Crystal; measured; Functional; Remark; Result
Ti(0001) [P63/mmc] on a NiTiO3(0001) [R-3] substrate; -; r2SCAN+rVV10 with HSE06 band edges; this method failed a lab check: a barrier's change between two metals on one substrate; "electron Schottky barrier 0.685 eV; hole Schottky barrier 3.48 eV"
P4/mmm FeNi(001) on Pm-3m SrTiO3(100); -; r2SCAN+rVV10 with HSE06 band edges; this method failed a lab check: a barrier's change between two metals on one substrate; "electron Schottky barrier 0.375 eV; hole Schottky barrier 2.96 eV"
Cu(111) in contact with corundum-structured Al2O3(01−12); Cu on Al2O3 (amorphous): Schottky barrier for electrons = 3.6 eV (ALD film on (100) Si, not crystallized, internal photoemission); r2SCAN+rVV10 with HSE06 band edges; -; electron Schottky barrier 4.11 eV
Pt(110) [Fm-3m] on a SiGe(110) [F-43m] substrate, fit 2; -; r2SCAN+rVV10 with HSE06 band edges; this method failed a lab check: a barrier's change between two metals on one substrate; "electron Schottky barrier 0.877 eV; hole Schottky barrier 0.131 eV"
TiAl(101) in contact with BeAl2O4(100); -; r2SCAN+rVV10 with HSE06 band edges; -; electron Schottky barrier 4.54 eV
Au(100) [Fm-3m] on a CoF2(110) [P42/mnm] substrate; -; r2SCAN+rVV10 with HSE06 band edges; this method failed a lab check: a barrier's change between two metals on one substrate; "electron Schottky barrier 2.70 eV; hole Schottky barrier 2.26 eV"
Nb5Se4(100) [I4/m] on an AlAs(110) [F-43m] substrate; -; r2SCAN+rVV10 with HSE06 band edges; this method failed a lab check: a barrier's change between two metals on one substrate; "electron Schottky barrier 0.954 eV; hole Schottky barrier 1.03 eV"
CuAu3(110) [Pm-3m] on a ZnSe(110) [F-43m] substrate; -; r2SCAN+rVV10 with HSE06 band edges; this method failed a lab check: a barrier's change between two metals on one substrate; "electron Schottky barrier 1.08 eV; hole Schottky barrier 1.26 eV"
Ni3Sn4(001) [C2/m] on a MgO(100) [Fm-3m] substrate, fit 2; -; r2SCAN+rVV10 with HSE06 band edges; this method failed a lab check: a barrier's change between two metals on one substrate; "electron Schottky barrier 3.70 eV; hole Schottky barrier 2.99 eV"
W(110) [Im-3m] on an YPO4(110) [I41/amd] substrate; -; r2SCAN+rVV10 with HSE06 band edges; this method failed a lab check: a barrier's change between two metals on one substrate; "electron Schottky barrier 2.75 eV; hole Schottky barrier 5.12 eV"
Pb(111) [Fm-3m] on a SrS(100) [Fm-3m] substrate; -; r2SCAN+rVV10 with HSE06 band edges; this method failed a lab check: a barrier's change between two metals on one substrate; "electron Schottky barrier 1.03 eV; hole Schottky barrier 2.38 eV"
1L phosphorene/Ga(010) interface; -; r2SCAN+rVV10 with HSE06 band edges; "the sheet didn't stay whole; this method failed a lab check: a barrier's change between two contacts, against spectra"; "electron Schottky barrier 0.692 eV; hole Schottky barrier 0.825 eV"
TbZn(110) [Pm-3m] on a CaSe(100) [Fm-3m] substrate; -; r2SCAN+rVV10 with HSE06 band edges; "this method failed a lab check: a barrier's change between two metals on one substrate; 4f levels left out"; "electron Schottky barrier 0.384 eV; hole Schottky barrier 2.46 eV"
I4/m Ti5Te4(110) on P63/mmc BN(0001); -; r2SCAN+rVV10 with HSE06 band edges; this method failed a lab check: a barrier's change between two metals on one substrate; "electron Schottky barrier 2.33 eV; hole Schottky barrier 3.18 eV"
Nb(110) [Im-3m] on a SrTiO3(100) [Pm-3m] substrate; -; r2SCAN+rVV10 with HSE06 band edges; this method failed a lab check: a barrier's change between two metals on one substrate; "electron Schottky barrier 0.215 eV; hole Schottky barrier 3.12 eV"
PtCoO2(0001) [R-3m] on a MgO2H2(0001) [P-3m1] substrate, fit 2; -; r2SCAN+rVV10 with HSE06 band edges; this method failed a lab check: a barrier's change between two metals on one substrate; "electron Schottky barrier 5.57 eV; hole Schottky barrier 0.972 eV"
1L α-In2Se3 (tetrahedral In down)/PdBi2 interface; -; r2SCAN+rVV10 with HSE06 band edges; this method failed a lab check: a barrier's change between two contacts, against spectra; "electron Schottky barrier 0.158 eV; hole Schottky barrier 1.38 eV"
Pnma Co2Si(001) on Fd-3m C(110), fit 3; -; r2SCAN+rVV10 with HSE06 band edges; this method failed a lab check: a barrier's change between two metals on one substrate; "electron Schottky barrier 4.29 eV; hole Schottky barrier 1.02 eV"
GaN/a-Si0.8B0.2O1.9 interface; -; r2SCAN with hybrid band edges; "a learned potential made the glass; this method failed a lab check: barrier for electrons"; electron barrier height 4.21 eV
Y(0001) in contact with YOF(0001); -; r2SCAN+rVV10 with HSE06 band edges; -; electron Schottky barrier 1.42 eV
Mg(0001) in contact with YF3(111); -; r2SCAN+rVV10 with HSE06 band edges; -; electron Schottky barrier 2.94 eV
Rh(001) in contact with CuAlO2(01−12); -; r2SCAN+rVV10 with HSE06 band edges; -; electron Schottky barrier 2.09 eV
4H-SiC/a-Al2Zr2O7 interface; -; r2SCAN with hybrid band edges; "a learned potential made the glass; this method failed a lab check: barrier for electrons"; electron barrier height 0.687 eV
1L InSe/Pt(111) interface; -; r2SCAN+rVV10 with HSE06 band edges; this method failed a lab check: a barrier's change between two contacts, against spectra; "electron Schottky barrier 0.645 eV; hole Schottky barrier 1.77 eV"
Fm-3m Co2MnSi(110) on Cmcm Sr2Ta2O7(010); -; r2SCAN+rVV10 with HSE06 band edges; this method failed a lab check: a barrier's change between two metals on one substrate; "electron Schottky barrier 0.348 eV; hole Schottky barrier 4.01 eV"
TaC/GaP(110) metal-semiconductor junction; -; r2SCAN with HSE06 band edges; "this method failed a lab check: a barrier's change between two contacts on one III–V crystal; this method failed a lab check: a barrier's change between two nitrides or other such compounds on Si or Ge"; "electron Schottky barrier 0.829 eV; hole Schottky barrier 1.40 eV"
Lu/Si(110) metal-semiconductor junction; -; r2SCAN with HSE06 band edges; -; "electron Schottky barrier 0.475 eV; hole Schottky barrier 0.644 eV"
IrO2(110) [P42/mnm] on an In2Si2O7(010) [C2/m] substrate; -; r2SCAN+rVV10 with HSE06 band edges; this method failed a lab check: a barrier's change between two metals on one substrate; "electron Schottky barrier 2.55 eV; hole Schottky barrier 2.23 eV"
1L antimonene/Ca2N interface; -; r2SCAN+rVV10 with HSE06 band edges; "the sheet didn't stay whole; this method failed a lab check: a barrier's change between two contacts, against spectra"; "electron Schottky barrier 0.582 eV; hole Schottky barrier 0.888 eV"
monolayer InSe on Mo(100); -; r2SCAN+rVV10 with HSE06 band edges; "the sheet didn't stay whole; this method failed a lab check: a barrier's change between two contacts, against spectra"; "electron Schottky barrier 1.05 eV; hole Schottky barrier 1.36 eV"
Ti2C(100) [Fd-3m] on a SiC(100) [F-43m] substrate; -; r2SCAN+rVV10 with HSE06 band edges; this method failed a lab check: a barrier's change between two metals on one substrate; "electron Schottky barrier 0.0512 eV; hole Schottky barrier 2.17 eV"
TiN(001) in contact with MgO(001); -; r2SCAN+rVV10 with HSE06 band edges; -; electron Schottky barrier 2.78 eV